Calculated properties

| crystal | space group | system | method | remark | result |
|---|---|---|---|---|---|
| α-bismuth telluride | - | Ti<sub>Bi</sub> | r2SCAN+rVV10 with HSE06 band edges | this method missed its lab check | highest stable charge state 1 e; lowest stable net charge 0.00 e |
| gaseous IrO2Cl | - | name: chlorodioxoiridium | G0W0@ωB97X-D3(BJ)//ωB97X-D3(BJ) | not checked against measurements | binding energy of occupied level 1 counted down from the HOMO, degenerate levels counted once 10.5 eV; binding energy of occupied level 2 counted down from the HOMO, degenerate levels counted once 11.4 eV; binding energy of occupied level 3 counted down from the HOMO, degenerate levels counted once 12.4 eV; binding energy of occupied level 4 counted down from the HOMO, degenerate levels counted once 13.1 eV; binding energy of occupied level 5 counted down from the HOMO, degenerate levels counted once 13.4 eV; binding energy of occupied level 6 counted down from the HOMO, degenerate levels counted once 13.5 eV |
| SrTiO<sub>3</sub>(001) (tetragonal, TiO<sub>2</sub>-terminated), starting from the bare surface, with 7.4 O per square nanometre exchanged for 2 F apiece | - | simulation cell with a 1.21 nm² cross-section parallel to the surface | RPBE//r2SCAN+rVV10 | a rebuilt layer, which a real surface needn't reach; the slab may be too thin | vacuum level shift relative to the unmodified surface, referenced to the electrostatic potential deep in the slab 0.00 eV |
| clean Ni(111) single-crystal surface | - | ordered monolayer of the phosphonic acid C11H25O4P (R-PO(OH)2 → RPO3H* + ½ H2, R = 11-hydroxyundecyl), 3.21 molecules/nm², 1 per cell | r2SCAN+rVV10 on rev-vdW-DF2 geometries | this kind of calculation missed its lab check; such changes were mostly too negative | work function difference (coated minus uncoated) -1.09 eV |
| a shorted capacitor of polar (Pca21) Hf0.5Zr0.5O2 (001) between Mo(110) electrodes | - | 8 cation planes thick, ordered alloy, bcc Mo strained to fit the film, abrupt single-domain model, polarization counted from cubic fluorite, with W in place of the metal of the electrode's first plane at its top interface, polarized away from the top interface | LDA on r2SCAN+rVV10 geometries | not checked against measurements | electric field in the film perpendicular to the interfaces (positive in the polarisation direction) 0.5 MV/cm |
| SiO<sub>2</sub>/Si(001) interface with a Si dangling bond backed by two Si and one O (model 3) | - | 0.7 Å into the Si from interface 2, total charge 0, reaction: Si-H + H′2 → Si-H′ + HH′ | r2SCAN+rVV10 | one path at one site in one model; the same calculation in HSE06 missed its lab check | energy barrier from the initial state to the transition state 1.46 eV |
| ZrC | Fm-3m | Rh migration by the interstitial mechanism | r²SCAN | - | Bader atomic charge of rhodium in the transition-state configuration -0.35 e; μ(Rh) at the transition state 0 Bohr magnetons; defect relaxation volume in the saddle-point configuration 23.5 Å3; shortest Rh-C interatomic distance at the saddle point 1.95 Å; shortest Rh-Zr interatomic distance at the saddle point 2.14 Å |
| polar orthorhombic hafnia | Pca2<sub>1</sub>, No. 29 | nearest-neighbor Ta<sub>Hf</sub>–Sr<sub>Hf</sub> pair, charge -2, spin 1/2, about C1 symmetry, nucleus: Hf with 7 O at 2.04 to 2.24 Å, 3.44 Å from the atom with the most spin | HSE | the electron may be partly the host's own | integrated spin magnetization in the atom's Voronoi volume 0.006 electrons; integrated d spin density inside the atomic PAW sphere 0.005 electrons |
| regular Si atom (as a self-trapping site) near the interface of SiO2 on the polar faces of 4H-SiC (model 3) | - | depth 2.6 Å in a-SiO<sub>2</sub> from interface 1 with the Si face (0001) of 4H-SiC, site with 4 O neighbours | HSE | one site in one model | net spin magnetic moment in charge state -1 1 Bohr magnetons; maximum Hirshfeld spin moment on a single atom (Si), charge state -1 0.56 Bohr magnetons |
| inward hopping of O at the Si termination of Mo<sub>3</sub>Si(110) | - | θ_O = 10.3 nm⁻² (7 atoms/cell), least-bound adatom, IS: lowest on-surface minimum, FS: lowest subsurface minimum at depth ≤ 2.15 Å, rest of the adlayer still adsorbed | RPBE + harmonic transition-state theory on rescaled rev-vdW-DF2 geometries and vibrations | not checked against measurements | log₁₀(k/s⁻¹) at 200 °C -9.5; log₁₀(k/s⁻¹) at 300 °C -5.6; log₁₀(k/s⁻¹) at 400 °C -2.8 |
| Ti2CN | I41/amd | In migration by the interstitial mechanism, an ordered alloy | optB86b-vdW on r2SCAN geometries | not checked against measurements | migration energy along [100] 2.12 eV; in-plane migration barrier, (001) plane 2.32 eV; barrier to long-range 3D migration 2.53 eV; dissolution energy of In at the rate-limiting saddle point (reference: bulk indium) 14.42 eV; true interstitial energy above the ground-state configuration on a host lattice site 1.57 eV; E<sub>m</sub> for the direct interstitial mechanism, solute never residing on a host site 0.56 eV |
| self-trapped holes (a peroxide at charge +2) in amorphous InGaZnO4 of low density (5.53 g/cm³) | - | on atoms within a few Å of an O at the valence-band top, originally bonded to one Ga (1.95 Å) and three Zn (1.97, 2.04, 2.08 Å), Fermi level at the conduction-band edge, with respect to the ideal defect-free film | r²SCAN | a learned potential made the glass; not checked against measurements, and a related check on crystals missed; a single hole may be bound too weakly; one site in one model; includes a lasting rearrangement of the glass; a lower form of another sort isn't counted; the holes would rather be in the valence band | E^f (q = +1) 1.65 eV |
| monoclinic Al<sub>7</sub>BN<sub>8</sub> | Cm, No. 8 | Pd<sub>Al</sub>, ordered compound, not a random alloy, Wyckoff site 4b, 4 × N at d<sub>avg</sub> = 1.90 Å | DD-RSH-CAM | - | 300 K emission peak width (FWHM) for capture of a CBM electron by the 0 charge state 0.62 eV |
| GaN capped with SiO<sub>2</sub> on its polar surfaces | - | Si atom (bonded to 3 O at 1.60 to 1.97 Å and 1 Si at 2.39 Å; 0.9 Å from the defect's centre; 2.0 Å into the amorphous SiO2 from the interface at the N face (000-1) of GaN) at an O vacancy (charge 0; 2.7 Å into the amorphous SiO2 from the interface at the N face (000-1) of GaN) in a stack | r2SCAN ΔSCF on HSE06 geometries | atoms' shifts narrowly missed their lab check; one small model of the interface; the frozen core made Si's shifts 12% too large in test molecules | defect-induced shift in the Si 2p binding energy of the same atom 0.01 eV |
| unsupported 4-cation-layer (011) slab cleaved from ferroelectric o-ZrO<sub>2</sub> (Pca21) | - | polar axis ∥ c, H<sub>2</sub>O adsorbed on both sides (3 per side per 38 Å² cell), the positive side losing 1 H⁺ per cell to the negative side | r2SCAN+rVV10 | not checked against measurements | polar displacement at the film center normalized to the bulk value (along the bulk polar direction) 121 %; modulus of the in-plane polar displacement u<sub>IP</sub> (cations relative to anions, slab centre) 0.258 Å |
| GaN(0001)–HfO<sub>2</sub> interface structure | - | N atom (bonded to 3 Ga at 1.90 to 1.92 Å and 1 Hf at 2.61 Å; 0.0 Å from the defect's centre; 0.9 Å into the GaN from the interface at the N face (000-1) of GaN) at an N dangling bond (backed by three Ga) (charge -1; 0.9 Å into the GaN from the interface at the N face (000-1) of GaN) in a stack | HSE | one small model of the interface | ground-state IAO charge of N -0.92 e |
| SnS-type monolayer of PbGeTe<sub>2</sub> (Ge and Te above, Pb and Te below) | - | in a form that is relaxed from a start with the two planes slid opposite ways, and the metals close together between the chalcogens, on the polar form's lattice | r2SCAN+rVV10 | not checked against measurements | energy relative to the polar phase 159.23 meV per 4-atom cell |
| gas-phase ligand-exchange reaction Co(acac)2 + SiH<sub>2</sub>I<sub>2</sub> → Co(acac)I + SiH<sub>2</sub>IOC(CH<sub>3</sub>)(CHC(CH<sub>3</sub>)(O)) | - | acac: acetylacetonate | r2SCAN-D4//ωB97X-D3(BJ) | not checked against measurements | relative enthalpy of the transition state at 298 K, quartet path, step 1/2, versus separated reactants 6.9 kJ mol⁻¹ |
| dissociation of adsorbed HCl into adsorbed Cl and H on Si-terminated IrSi(011) (lattice axes ordered b < a < c) precovered with 12.7 F per nm² | - | 1.57 nm² of surface per periodic cell | r2SCAN+rVV10//rev-vdW-DF2 | the same calculation in rev-vdW-DF2 missed its lab check on clean surfaces' barriers; the layer has a lower arrangement that the search missed; the surface itself rearranges; counts from the reactant's rearranged layer; the search may have missed a lower arrangement of the layer; may include a further rebuilding of the surface; the layer is metastable; any barrier to entering the layer is left out; only an estimate, as no saddle converged; the top lies below the separated reactants or products | E<sub>TS</sub> − E(gas-phase reactant) -0.56 eV |
| hexagonal La2O3 | P-3m1 | Sr on La's site, with the pure elements as reservoirs | HSE | a hybrid suits this metal reservoir poorly; not checked against measurements | charge-state +2 formation energy (E<sub>F</sub> at the VB maximum) 2.52 eV |
| (2×1)-reconstructed Si(100) surface with each dimer atom capped by a single F | - | etch step (*Si)2(*SiF)SiF + H2O(g) → (*Si)2SiF(OH) + *SiHF (H2O breaking the Si-Si dimer bond), computational cell spanning 1.18 nm² in the surface plane | RPBE//r2SCAN+rVV10 | not checked against measurements | E<sub>ads</sub> = E(surface + reactant) − E(surface) − E(reactant) -0.07 eV |
| SiH<sub>3</sub>SiHSiH<sub>3</sub> adsorbate on Co/Si-terminated CoSi(100) with a preadsorbed Me-amd density of 3.2 nm⁻² | - | 1.56 nm² cell, Me-amd: N,N'-dimethylacetamidinate | optB88-vdW//rev-vdW-DF2 | the same calculation in rev-vdW-DF2 missed its lab check on clean surfaces; the layer has a lower arrangement that the search missed | E<sub>form</sub> using SiH<sub>4</sub> gas and H<sub>2</sub> gas as references 0.26 eV |
| amorphous In-Ga-Zn-O (In:Ga:Zn = 2:3:1) | - | O atom (bonded to 2 Ga and 1 Zn; to 2 Ga and 2 Zn without the defect; 1.77 Å from the defect) at an O vacancy (charge 0; the missing O was bonded to 2 Ga and 1 Zn; nearest metals Ga at 0.9 Å, Ga at 2.0 Å, Zn at 2.2 Å, Zn at 2.9 Å and Ga at 3.2 Å) | r²SCAN | not checked against measurements; a learned potential made the glass; includes a lasting rearrangement of the glass; with the core hole its sign may differ | O 1s BE shift (initial state only) vs. mean O BE of the defect-free film 0.77 eV; O 1s binding energy shift without final-state effects, relative to the same atom in the absence of the defect 0.50 eV |
| pristine rutile TiO<sub>2</sub>(110) | - | O atom (in CH3O; bonded to C, and to Ti of the surface) of the adsorbed product of the step MeOH → OMe* + H* (MeOH dissociates at a bond to H), surface coverage 0.87 nm⁻² | r2SCAN ΔSCF on r2SCAN+rVV10 geometries | the product may have lower forms | binding energy E<sub>b</sub> of the oxygen 1s level with respect to the vacuum level of the surface without adsorbates (calibrated to one measured line) 537.01 eV; O 1s core-level shift with respect to the substrate line 0.95 eV; O 1s initial-state shift vs. the substrate line 0.18 eV; final-state relaxation term in BE(O 1s) − BE(substrate O 1s) 0.77 eV |